Simulation summary

* Fe6GeSi (space group P4/mmm): r2SCAN meta-GGA average volume per atom 11.7 Å^3/atom
* LaMg2P3Zn (space group P63/mmc): the study of doping limits (r2SCAN, against HSE06's band edges) E_CBM − E_pin for n-type doping -0.40 eV, p-type pinning energy relative to the VBM 0.27 eV
* Ba2GeAs2 (space group P21/c): HSE06 with spin-orbit coupling computed E_g 0.90 eV
* TiSiO3 (space group C2/m): r2SCAN+U+rVV10 E_form -2.89 eV per atom
* AlSbTeZn (space group Pmn21): HSE06 hybrid DFT E_form -0.44 eV per atom
* Ge2O7Sc2 (space group Fd-3m): r2SCAN meta-GGA self-trapped hole (STH) level above E_v 1.57 eV, self-trapped hole (STH) binding energy 0.549 eV
* CuGaHg2Se4 (space group I-42m): r2SCAN meta-GGA incompressibility 58 GPa
* (010)-oriented Cu6Ga6Y surface (space group Immm), slab: large: r2SCAN meta-GGA adsorption energy of H2O calculated with the r²SCAN functional -0.92 eV, adsorption energy of NH3 calculated with the r²SCAN functional -1.16 eV, ΔE_ad(H2O) − ΔE_ad(NH3) from DFT with r²SCAN 0.235 eV
* (041)-oriented HfNZr2 surface (space group Cmc21): r2SCAN+rVV10 surface energy per unit area 2.29 J m⁻²
* murdochite-type MnNi6O8: HSE06, on the structure from r2SCAN+U, of the electrons alone, at long wavelengths Δn 0.000, index of refraction (n) 2.237
* O4Y2 (space group C2/m): r2SCAN meta-GGA total magnetic moment per atom 0.00 μ_B/atom
* Al5Pt (space group I4/mcm): r2SCAN meta-GGA total magnetic moment per atom 0.00 μ_B/atom
* Fe10Si2Y (space group C2/m): r2SCAN meta-GGA average volume per atom 12.9 Å^3/atom
* CdSb2 (space group I4122), interstitial Hg: the study of a defect (r2SCAN+rVV10, against HSE06's band edges) ΔE_f of the defect at midgap under optimal growth conditions for its formation -0.28 eV, midgap interstitial formation energy E_form relative to the elemental phase -0.28 eV
* AlO6Sc3 (space group R-3): derived from HSE06, and from the study of self-trapping (r2SCAN, with the carrier's self-interaction removed), with any spin-orbit correction computed bandgap with any SOC correction, minus the depth of the hole polaron level 4.81 eV
* CrIn15S8Se16 (space group Cm): r2SCAN+rVV10 average volume per atom 32.4 Å^3/atom
* Al7Cu16Zr6 (space group Fm-3m): r2SCAN meta-GGA incompressibility 143 GPa
* PbS3 (space group P21/m), (001) surface: HSE06, as a correction to r2SCAN+rVV10 (remark: from the mean of two faces 0.6 eV apart) HSE06 E_vac − E_VBM at the most stable surface 4.72 eV, EA (HSE06) 4.28 eV
* HgMoO4 (space group C2/c), neutral oxygen monovacancy (VO), O-rich: r2SCAN meta-GGA E_f 2.88 eV
* (352)-oriented NiPd3S4 surface (space group P42/m), no spin: r2SCAN meta-GGA (remark: may be polar) surface energy per unit area 1.00 J m⁻²
* Pd5CdSe (space group P4/mmm): r2SCAN meta-GGA average volume per atom 16.4 Å^3/atom
* MgMnO6Zr2 (space group R3): r2SCAN+U E_form -3.25 eV per atom
* Al2HfO5 (space group Cmcm): r2SCAN meta-GGA degree of elongation of the equilibrium particle shape 1.07, Wulff shape flatness 1.16, Wulff area ratio A_{hkl}/A_total for the dominant form 65 %, mean specific surface energy of the Wulff polyhedron 1.16 J m⁻², E_f of a 5 nm nanoparticle -3.283 eV per atom, degree of sphericity of the equilibrium crystal habit 0.845
* In2Mg3Pd4 (space group P-3m1): r2SCAN+rVV10 computed E_g 0.00 eV